1. a-SiO2 with 4.1 F atoms/nm², etch step (*O)SiF3 + HF(g) + NH3(g) → *OH + NH3(g) + SiF4(g) (HF breaking the last Si-O back bond, with NH3 as the proton's relay; once the site has reacted with 1 HF), at the Si that starts bonded to F at 1.56, F at 1.57, F at 1.57 and O at 1.61 Å, whose 1.61 Å bond breaks, 1.45 nm² cell: rev-vdW-DF2//r²SCAN+rVV10 (remark: r2SCAN+rVV10 missed its lab check on barriers; a barrierless path may exist; a higher saddle may lie on the way; one patch of a glass that a learned potential made; one site of one small amorphous model; the saddle covers only a later part of the step; the surface is metastable, as it has a lower form) relative TS energy (separated reactants = 0) -1.16 eV